Computed values

At the HSE06 level, theta-TaN (P-6m2) (+1.5% biaxial strain in the (10-10) plane, other dimensions held) shows a calculated electronic band gap of 0.00 eV. Measurements on unstrained TaN (ε, hexagonal, P-62m) find a band gap of 0 eV (a metal, no gap).
According to PBEsol, RbZnAs (P-6m2) (on the lattice of KZnAs) has a calculated electronic band gap of 0.45 eV.
According to DD-RSH-CAM, In3AlP3As (Amm2) has a calculated electronic band gap of 1.71 eV.
According to r2SCAN+D3(BJ), ReWS3Se (P3m1, No. 156) has a calculated electronic band gap of 0.00 eV.
According to DD-r2SCANH, MgGeZn2S4 (Pmm2) has a calculated electronic band gap of 2.68 eV.
At the HSE06 level, ordered Cs0.5K1.5AuP (Pm, No. 6) shows a calculated electronic band gap of 1.46 eV.
At the SCAN+rVV10 level, RbSnS2F (P2_1/m, No. 11) shows a calculated electronic band gap of 2.38 eV.
According to B3LYP, SnCd4Se5 (I-4, No. 82) has a calculated electronic band gap of 2.24 eV.